We ran transition-state theory on HSE06-D3(BJ)//r2SCAN+rVV10 with a CCSD(T) cluster correction on the reaction O-H* + SiHCl3 → O-SiCl3* + H2 (first ligand exchange) on α-cristobalite SiO2(101) surface with 4.9 single silanol groups/nm² (calculated in a cell of 1.63 square nanometers) (remark: r2SCAN+rVV10 missed its lab check on barriers) and found that its log10 of the rate of crossing the barrier in s⁻¹ (from the gas at 1 Torr, per free site, 100 °C) is -14.6, its log10 of the rate of crossing the barrier in s⁻¹ (from the gas at 1 Torr, per free site, 200 °C) is -11.4, its log10 of the rate of crossing the barrier in s⁻¹ (from the gas at 1 Torr, per free site, 300 °C) is -9.3, its log10 of the rate of crossing the barrier in s⁻¹ (from the gas at 1 Torr, per free site, 400 °C) is -7.7, its log10 of the rate constant of crossing the barrier in s⁻¹ (from the adsorbed state, 100 °C) is -9.4 and its log10 of the rate constant of crossing the barrier in s⁻¹ (from the adsorbed state, 200 °C) is -5.0.

We ran DFT-LDA on rutile TiO2 with 1 Ti replaced by La and 1 O by F in a supercell of 8 formula units (most stable ordering identified (P1), optimized at zero stress, undistorted rutile axes labeled so that a ≤ b) (remark: not checked against measurements; the rutile cell is partly reconstructed; undoped rutile TiO2 comes out much too soft; includes local shifts around the defects) and found that its mean polar displacement of Ti along a is 0.036 Å, its mean polar displacement of Ti along b is 0.038 Å and its mean polar displacement of Ti along c is 0.003 Å.

We ran PBEsol + non-self-consistent spin-orbit coupling on rescaled r2SCAN geometries on MoSi2 (I4/mmm) (remark: not checked against measurements) and found that its bulk ballistic conductance per area at 300 K (along [110]) is 0.121 ×10¹⁵ S/m².

We ran rev-vdW-DF2 with HSE06 band edges on substitutional Ga on the Zr site (Ga_Zr) in ordered PbZr0.5Ti0.5O3 (#160) (chemical potentials referenced to the elemental phases) (remark: not checked against measurements) and found that its formation energy with Fermi level in mid gap is 4.98 eV and its most stable charge with Fermi level in mid gap is -1 e.

When a Ga atom (bonded to 4 O; 2.80 Å from the defect) at interstitial H (charge +1; as a hydroxyl; nearest metals Zn at 2.3 Å, In at 2.5 Å, In at 2.6 Å, Ga at 2.8 Å and Zn at 3.0 Å) in InGaZnO4 in the amorphous state is calculated with LAK on r2SCAN geometries (remark: such values missed their lab check; a learned potential made the glass), the quadrupole coupling C_Q of ⁷¹Ga is 11.6 MHz.

We ran DFT-LDA on wurtzite GaN with Er on 8.33% of the cation sites (stress-free, one quasi-random Ga44Er4N48 cell) (remark: the same calculation in r2SCAN+rVV10 missed its lab check) and found that its optical permittivity perpendicular to c is 5.87 and its optical permittivity along c is 6.04.

When the Σ37 (610)[001] symmetric tilt grain boundary in CsCl-type RuAl is calculated with RPBE (remark: not checked against measurements), the grain boundary energy is 1.270 J/m².

When the gas-phase ion-pair formation e⁻ + BH2(NMe3) → BH(NMe3)⁺ + H⁻ + e⁻ is calculated with ωB97M-V//ωB97X-D3(BJ) (remark: not checked against measurements), the thermochemical threshold energy at 0 K is 9.01 eV.

When the dissociation of adsorbed H2 into 2 H adatoms on Ru(0001) with C2H5 preadsorbed at 5.9 nm⁻² (1.02 nm² of surface per periodic cell) is calculated with rev-vdW-DF2 (remark: this method missed its lab check on clean surfaces' barriers; getting through the layer probably has a higher barrier; no saddle, as the path falls straight to the products; the top lies below the separated reactants or products), the energy of the proposed path's top above the separately adsorbed products is 1.06 eV and the energy of the proposed path's top relative to the gas-phase reactant is -0.11 eV.

We ran ωB97M-V//ωB97X-D3(BJ) on gas-phase elimination of atomic bromine from AlF2Br⁺ yielding AlF2⁺ (remark: not checked against measurements) and found that its dissociation energy at 0 K is 1.62 eV.

When the reaction N-H* + Hf(NMe2)4 → N-Hf(NMe2)3* + HNMe2 (Hf(NMe2)4 = tetrakis(dimethylamido)hafnium) at a full inhibitor layer of butanoic acid (bound by nPrCOOH + NH2* → C4H7O2* + NH3; 4.3 per nm²), less one molecule per cell, on a-Si3N4 surface bearing 4.3 NH2 groups and 4.3 NH groups per nm² (1.16 nm² surface unit cell, gas-phase pressure of 10 Pa) is calculated with transition-state theory on HSE06-D3(BJ)//r2SCAN+rVV10 (remark: not checked against measurements; an unconfirmed saddle; its edge-sharing tetrahedra may be unusually reactive; one patch of a glass that a learned potential made; the separated products may be too high; the slab has a lower form; with estimated vibrations), the log10 of the net rate per site in s⁻¹, ignoring competing reactions (150 °C) is -24.1, the log10 of the net rate per site in s⁻¹, ignoring competing reactions (250 °C) is -20.8 and the log10 of the net rate per site in s⁻¹, ignoring competing reactions (350 °C) is -18.5.

When the gas-phase ligand exchange Ir(MeCp)(cod) + Al(CH3)3 → Ir(CH3)(cod) + Al(MeCp)(CH3)2 (cod: 1,5-cyclooctadiene) is calculated with ωB97M-V//ωB97X-D3(BJ) (remark: not checked against measurements; the saddle lies below the separated products; part of the path wasn't followed, so the barrier may be higher), the activation enthalpy at 298 K (from separated reactants, singlet path) is 42.9 kJ/mol.